DFT results

## diamond cubic elemental silicon, pair made of Se at a substitutional site and Se at a substitutional site, total magnetic moment 1 μB for q = +1 and 0 μB for q = 0
HISS results
remark: depends on the cell's size; from an extrapolated curve; such barriers missed their lab check, and real ones can be far lower
classical e⁻ capture barrier (CCD curve crossing, q_initial = +1): 0.36 eV

## monoclinic HfO2 (P21/c), interstitial Ag, net spin 0 μB at charge +1 and 1 μB at charge 0
DFT-HSE06 results
remark: one charge is never the lowest (negative U); from an extrapolated curve; such barriers missed their lab check, and real ones can be far lower
classical e⁻ capture barrier (CCD curve crossing, q_initial = +1): 0.01 eV
Eb (Marcus), electron capture, q = +1: 0.02 eV

## alpha-gallium(III) nitride, substitutional Ag on the Ga site, μ_tot(q = -1) = 1 μB, μ_tot(q = -2) = 0 μB, q = -1 in a metastable atomic configuration
DFT-HSE06 results
remark: the carrier changes its orbital on the way; from an extrapolated curve; such barriers missed their lab check, and real ones can be far lower
classical hole-capture energy barrier from the crossing of the configuration-coordinate curves, initial charge -2: 1.11 eV

## monoclinic gallia, interstitial N atom, μ_tot(q = 0) = 1 μB, μ_tot(q = -1) = 0 μB, q = 0 in a metastable atomic configuration
HISS results
remark: the carrier changes its orbital on the way; the host also self-traps holes; from an extrapolated curve; such barriers missed their lab check, and real ones can be far lower
classical hole-capture energy barrier from the crossing of the configuration-coordinate curves, initial charge -1: 0.47 eV

## quartz (silicon dioxide) (P3221), pair made of substitutional As on the Si site and an interstitial H atom, μ_tot(q = -1) = 1 μB, μ_tot(q = -2) = 0 μB, q = -1 in a metastable atomic configuration
DD-r2SCAN results
remark: one charge is never the lowest (negative U); the pair isn't bound at some charges; one vibration describes it poorly; such barriers missed their lab check, and real ones can be far lower
classical e⁻ capture barrier (CCD curve crossing, q_initial = -1): 0.00 eV
Eb (Marcus), electron capture, q = -1: 0.00 eV

## beta-trisilicon tetranitride, interstitial Au atom, total magnetic moment 1 μB for q = 0 and 0 μB for q = -1
DFT-r2SCAN results
remark: such barriers missed their lab check, and real ones can be far lower
classical e⁻ capture barrier (CCD curve crossing, q_initial = 0): 0.66 eV
Eb (Marcus), electron capture, q = 0: 0.64 eV
classical hole-capture energy barrier from the crossing of the configuration-coordinate curves, initial charge -1: 1.34 eV
nonradiative hole capture barrier in the Marcus approximation, charge state -1 before capture: 1.07 eV

## indium gallium zinc oxide (P2/m), substitutional N on the O site, ordered cation arrangement, at the O site with 2 Ga and 2 Zn nearest neighbours, mean distance 1.99 Å, net magnetization 1 μB in charge state +2 and 2 μB in charge state +1, metastable structure in charge state +1
HISS results
remark: one charge is never the lowest (negative U); such barriers missed their lab check, and real ones can be far lower
classical hole-capture energy barrier from the crossing of the configuration-coordinate curves, initial charge +1: 1.39 eV